CaOsSi (P4/nmm) | phonons alone in PBEsol, at 300 K | electron mean free path at 300 K 6.5 nm
WTe₂ (P6₃/mmc) | HSE06+D3 (remark: without LO-TO splitting) | highest optical phonon frequency at Γ 264 cm^-1
K₃SbSe₃S (Cc) | r2SCAN+rVV10 | net spin moment 0.00 μB/atom
Ti6NiSbH (Pmm2) | DFT-r2SCAN | net spin moment 0.00 μB/atom
tetragonal spinel CuCr₂O₄ | r2SCAN+U | E_f -1.92 eV atom⁻¹; vs lab value: formation enthalpy = -1293.3 kJ/mol (tetragonal, 298 K)
NaPb₃ (Pm3̄m) | DFT-r2SCAN | photon-energy span of the hyperbolic band 0.00 eV | C* 3 | L* 93 | CIELAB a* 0.00 | CIE 1976 colour parameter b* 3 | smallest principal value of ħω_p 7.21 eV
Sc₃Be₂Si₂As (R3̄m) | DFT-PBEsol | intrinsic resistivity at 300 K 17.2 micro-ohm cm
La₂RhN₃ (Immm) | r2SCAN+rVV10 | energy relative to the most stable decomposition products -72 meV per atom | N(EF) 0.37 per eV per atom